gaseous SnF4(py)⁻, doublet, anion of: tetrafluoro(pyridine)tin / ωB97X-D3(BJ) / largest ∠F–Sn–N 172 degrees